Computed values

Q: What does EAM (force field) give for AlAgCo₂ (P6̄m2)?
A: The volume is 14.0 Å³ per atom.

Task: estimate the DFT (PBEsol) result for Co4GeSi3 (R3).
Answer: volume 10.9 Å³ per atom

Task: estimate the SevenNet-l3i5 (machine-learned potential) result for Ag₃Li (I4/mmm).
Answer: volume 17.3 Å³ per atom

Task: estimate the rev-vdW-DF2 result for GeSnBr₂I₂ (R3m) (+1.2% uniaxial strain along [1-100]).
Answer: volume 34.9 Å³ per atom

Task: estimate the DFT (PBE) result for Ni₂GeSi (Pmn2₁) (-2.4% uniaxial strain along [001]).
Answer: volume 12.9 Å³ per atom

Task: estimate the DFT (PBE) result for Ti₅HfN₆ (P3̄1m).
Answer: volume 10.3 Å³ per atom

Q: What does DFT (PBEsol) give for double perovskite WCdBa₂O₆ (Fm3̄m)?
A: The volume is 14.5 Å³ per atom.

Task: estimate the DFT-LDA result for Pb₂AsF (Pmmn).
Answer: volume 24.0 Å³ per atom

Task: estimate the GFN1-xTB (tight binding) result for Ni₅CoIr₂Si₈ (Pm) (remark: doubtful: it relaxed to a cell whose proportions differ from the given one's by over 8%).
Answer: volume 14.0 Å³ per atom

Q: What does BLYP give for Ti₃SnO₈ (P4̄)?
A: The volume is 25.8 Å³ per atom.

Task: estimate the PBE+D3(BJ) result for WTaS₂Se₂ (P3m1) (-3% biaxial strain in the (0001) plane).
Answer: volume 18.3 Å³ per atom

Task: estimate the DFT (PBEsol) result for AuCuPdGe (F4̄3m) (at 5 GPa).
Answer: volume 14.6 Å³ per atom